First-principles data

HISS predicts that a neutral missing Sn atom in SnPd₅Si (P4/mmm) (calculated in a cell of 28 atoms) has a DOS near E_F (about ±0.4 eV) of 0.227 states/eV per atom.
AM05 predicts that Ti3TaAl2N2 (P3m1) has a DOS near E_F (about ±0.4 eV) of 0.426 states/eV per atom.
r2SCAN gives Cr at the vanadium position (site 2 of 3) in GaMn₆V₅ (C2/m) (1/10 substitution) (remark: doubtful) a DOS near E_F (about ±0.4 eV) of 0.488 states/eV per atom, a spin polarisation in the vicinity of the Fermi level of 17.07 %, a total magnetic moment per cell of 9.588 μB and a largest atomic spin magnetic moment of 3.236 μB.
GFN1-xTB (tight binding) predicts that N substituting for O (site 3 of 4) in Ti6O7 (C2/m) (1 in 14) has a DOS near E_F (about ±0.4 eV) of 1.243 states/eV per atom.
r2SCAN predicts that AgNi₆S₈ (R-3) has a DOS near E_F (about ±0.4 eV) of 0.530 states/eV per atom.
HSE06 gives Pt at the Ir position (11-fold site) in In₂Ir₃Zr₂ (R-3m) (8.33% Pt doping) a DOS near E_F (about ±0.4 eV) of 0.212 states/eV per atom.
r2SCAN+rVV10 gives a neutral Ge-on-Fe antisite defect (next to 1 Co, 9 Fe and 4 Ge) in CoFe₄Ge₂ (R-3m) (calculated in a cell of 28 atoms) a DOS near E_F (about ±0.4 eV) of 0.549 states/eV per atom, a spin polarisation in the vicinity of the Fermi level of -37.52 %, a total magnetic moment per cell of 41.12 μB and a largest atomic spin magnetic moment of 2.826 μB.
TM predicts that a neutral missing Ni atom in NiCo₅Fe₂ (I4/mmm) (calculated in a cell of 32 atoms) has a DOS near E_F (about ±0.4 eV) of 0.894 states/eV per atom, a spin polarisation in the vicinity of the Fermi level of -62.00 %, a total magnetic moment per cell of 57.41 μB and a largest atomic spin magnetic moment of 2.736 μB.